Be4CdTe5 [No. 119] by r²SCAN+rVV10 and r²SCAN (remark: signs depend on the cell's orientation) → piezoelectric coefficient d15 1.7 pC/N, piezoelectric coefficient d31 1.5 pC/N
CoInTeO6 [P312] by r²SCAN+U (remark: signs depend on the cell's orientation) → piezoelectric coefficient d14 -2.6 pC/N, piezoelectric coefficient d22 0.8 pC/N
Ba2Ti11O24 [P1] by DFT (r2SCAN) (remark: signs depend on the cell's orientation) → piezoelectric coefficient d11 -0.5 pC/N, piezoelectric coefficient d12 0.6 pC/N, piezoelectric coefficient d13 -0.9 pC/N, piezoelectric coefficient d14 -7.1 pC/N, piezoelectric coefficient d15 -4.9 pC/N, piezoelectric coefficient d16 6.9 pC/N
CuIn5Se8 [No. 111] by r²SCAN+rVV10 and r²SCAN (remark: signs depend on the cell's orientation) → piezoelectric coefficient d14 -10.8 pC/N, piezoelectric coefficient d36 -6.8 pC/N
Cd2MgO3 [No. 9] by DFT (r2SCAN) (remark: signs depend on the cell's orientation) → piezoelectric coefficient d31 -5.5 pC/N, piezoelectric coefficient d32 -5.8 pC/N, piezoelectric coefficient d33 11.9 pC/N, piezoelectric coefficient d35 2.1 pC/N
ZnGa2TeSe3 [P1] by r²SCAN+rVV10 and r²SCAN (remark: signs depend on the cell's orientation) → piezoelectric coefficient d31 -0.1 pC/N, piezoelectric coefficient d32 0.6 pC/N, piezoelectric coefficient d33 -0.2 pC/N, piezoelectric coefficient d34 0.4 pC/N, piezoelectric coefficient d35 1.1 pC/N, piezoelectric coefficient d36 -2.5 pC/N
InO8V3 [No. 1] by r²SCAN+U and HSE06 (remark: signs depend on the cell's orientation) → piezoelectric coefficient d11 -10.5 pC/N, piezoelectric coefficient d12 2.5 pC/N, piezoelectric coefficient d13 4.8 pC/N, piezoelectric coefficient d14 1.4 pC/N, piezoelectric coefficient d15 6.8 pC/N, piezoelectric coefficient d16 3.8 pC/N
AgInS5Zn3 [No. 1] by DFT (r2SCAN) (remark: signs depend on the cell's orientation) → piezoelectric coefficient d11 3.8 pC/N, piezoelectric coefficient d12 -2.3 pC/N, piezoelectric coefficient d13 -2.2 pC/N, piezoelectric coefficient d14 0.0 pC/N, piezoelectric coefficient d15 0.7 pC/N, piezoelectric coefficient d16 0.1 pC/N
BeHgS2 [No. 33] by DFT (r2SCAN) (remark: signs depend on the cell's orientation) → piezoelectric coefficient d15 7.9 pC/N, piezoelectric coefficient d24 8.1 pC/N, piezoelectric coefficient d31 1.6 pC/N, piezoelectric coefficient d32 2.6 pC/N, piezoelectric coefficient d33 -3.3 pC/N
CrGaMn2O6 [No. 1] by r²SCAN+U and HSE06 (remark: signs depend on the cell's orientation) → piezoelectric coefficient d31 -2.4 pC/N, piezoelectric coefficient d32 0.9 pC/N, piezoelectric coefficient d33 -1.3 pC/N, piezoelectric coefficient d34 6.6 pC/N, piezoelectric coefficient d35 -1.3 pC/N, piezoelectric coefficient d36 2.8 pC/N
CuGa5Te8 [C2] by r²SCAN+rVV10 and r²SCAN (remark: signs depend on the cell's orientation) → piezoelectric coefficient d14 1.1 pC/N, piezoelectric coefficient d16 -0.3 pC/N, piezoelectric coefficient d21 -1.1 pC/N, piezoelectric coefficient d22 0.4 pC/N, piezoelectric coefficient d23 0.8 pC/N, piezoelectric coefficient d25 1.0 pC/N
AgAlCd2S4 [No. 121] by DFT (r2SCAN) (remark: signs depend on the cell's orientation) → piezoelectric coefficient d14 -13.8 pC/N, piezoelectric coefficient d36 -8.2 pC/N
FeLaO6SnSr [No. 7] by r²SCAN+U and HSE06 (remark: signs depend on the cell's orientation) → piezoelectric coefficient d31 -0.5 pC/N, piezoelectric coefficient d32 0.4 pC/N, piezoelectric coefficient d33 0.3 pC/N, piezoelectric coefficient d35 -0.7 pC/N
Ba4O12Ta2W [No. 160] by DFT (r2SCAN) (remark: signs depend on the cell's orientation) → piezoelectric coefficient d15 -6.8 pC/N, piezoelectric coefficient d22 -1.6 pC/N, piezoelectric coefficient d31 -0.5 pC/N, piezoelectric coefficient d33 -0.5 pC/N
santarosaite (B2CuO4) by r²SCAN and HSE06 (remark: signs depend on the cell's orientation) → piezoelectric coefficient d14 1.4 pC/N, piezoelectric coefficient d36 1.4 pC/N
Bi2CuFeO6 [No. 146] by r²SCAN+U and HSE06 (remark: signs depend on the cell's orientation) → piezoelectric coefficient d11 -3.4 pC/N, piezoelectric coefficient d14 4.7 pC/N, piezoelectric coefficient d15 52.6 pC/N, piezoelectric coefficient d22 16.2 pC/N, piezoelectric coefficient d31 2.5 pC/N, piezoelectric coefficient d33 17.4 pC/N
Ir2NbSb2Sc [No. 31] by DFT (r2SCAN) (remark: signs depend on the cell's orientation) → piezoelectric coefficient d15 5.0 pC/N, piezoelectric coefficient d24 -5.1 pC/N, piezoelectric coefficient d31 2.5 pC/N, piezoelectric coefficient d32 -2.5 pC/N, piezoelectric coefficient d33 0.4 pC/N
Ba3Fe2O9Pt [No. 186] by PBEsol+U (remark: signs depend on the cell's orientation) → piezoelectric coefficient d15 11.3 pC/N, piezoelectric coefficient d31 0.9 pC/N, piezoelectric coefficient d33 2.0 pC/N
BaCa2OSb2Sr [No. 107] by r²SCAN+rVV10 and r²SCAN (remark: signs depend on the cell's orientation) → piezoelectric coefficient d15 4.0 pC/N, piezoelectric coefficient d31 3.9 pC/N, piezoelectric coefficient d33 -15.3 pC/N
InGa3N4 [P-43m] by DFT (r2SCAN) (remark: signs depend on the cell's orientation) → piezoelectric coefficient d14 3.4 pC/N
Mg3MoO6 [No. 146] by DFT (r2SCAN) (remark: signs depend on the cell's orientation) → piezoelectric coefficient d11 -2.2 pC/N, piezoelectric coefficient d14 7.1 pC/N, piezoelectric coefficient d15 17.0 pC/N, piezoelectric coefficient d22 4.1 pC/N, piezoelectric coefficient d31 1.1 pC/N, piezoelectric coefficient d33 3.0 pC/N
MgZnSn2As4 [I-4] by r²SCAN+rVV10 and r²SCAN (remark: signs depend on the cell's orientation) → piezoelectric coefficient d14 0.6 pC/N, piezoelectric coefficient d15 0.4 pC/N, piezoelectric coefficient d31 0.0 pC/N, piezoelectric coefficient d36 -0.6 pC/N
CoCrGaO4 [No. 91] by r²SCAN+U and HSE06 (remark: signs depend on the cell's orientation) → piezoelectric coefficient d14 0.0 pC/N
I2O15S4 [No. 1] by r²SCAN+rVV10 and r²SCAN (remark: signs depend on the cell's orientation) → piezoelectric coefficient d31 -1.6 pC/N, piezoelectric coefficient d32 2.8 pC/N, piezoelectric coefficient d33 -1.0 pC/N, piezoelectric coefficient d34 -5.0 pC/N, piezoelectric coefficient d35 1.4 pC/N, piezoelectric coefficient d36 -7.8 pC/N
Mn2O6SnTi [No. 146] by r²SCAN+U and HSE06 (remark: signs depend on the cell's orientation) → piezoelectric coefficient d11 1.3 pC/N, piezoelectric coefficient d14 0.0 pC/N, piezoelectric coefficient d15 7.2 pC/N, piezoelectric coefficient d22 2.5 pC/N, piezoelectric coefficient d31 -1.1 pC/N, piezoelectric coefficient d33 7.2 pC/N
La6Al2SiS14 [P3] by DFT (r2SCAN) (remark: signs depend on the cell's orientation) → piezoelectric coefficient d11 -0.3 pC/N, piezoelectric coefficient d14 -0.7 pC/N, piezoelectric coefficient d15 -5.0 pC/N, piezoelectric coefficient d22 -0.4 pC/N, piezoelectric coefficient d31 -6.4 pC/N, piezoelectric coefficient d33 12.8 pC/N
Nd2AlO3N [I4mm] by DFT (r2SCAN) (remark: signs depend on the cell's orientation) → piezoelectric coefficient d15 4.9 pC/N, piezoelectric coefficient d31 -3.3 pC/N, piezoelectric coefficient d33 9.3 pC/N
Al2BaTe4 [No. 97] by r²SCAN+rVV10 and r²SCAN (remark: signs depend on the cell's orientation) → piezoelectric coefficient d14 -4.3 pC/N
Cd2SSe [No. 156] by r²SCAN+rVV10 and r²SCAN (remark: signs depend on the cell's orientation) → piezoelectric coefficient d15 14.5 pC/N, piezoelectric coefficient d22 -1.7 pC/N, piezoelectric coefficient d31 4.9 pC/N, piezoelectric coefficient d33 -9.5 pC/N
CaO12Sn4Sr3 [No. 6] by DFT (r2SCAN) (remark: signs depend on the cell's orientation) → piezoelectric coefficient d31 0.2 pC/N, piezoelectric coefficient d32 -0.4 pC/N, piezoelectric coefficient d33 0.3 pC/N, piezoelectric coefficient d35 -0.2 pC/N
wurtzite GaN [No. 186] by DFT (r2SCAN) (remark: signs depend on the cell's orientation) → piezoelectric coefficient d15 -3.0 pC/N, piezoelectric coefficient d31 -1.3 pC/N, piezoelectric coefficient d33 2.5 pC/N; vs expt.: piezoelectric coefficient d15 = 3.1 pC/N, piezoelectric coefficient d31 = -1.9 pC/N (298 K), piezoelectric coefficient d33 = 3.7 pC/N (converse effect, printed in pm/V)
CoFe8O16Zn3 [No. 115] by r²SCAN+U and HSE06 (remark: signs depend on the cell's orientation) → piezoelectric coefficient d15 0.1 pC/N, piezoelectric coefficient d31 0.1 pC/N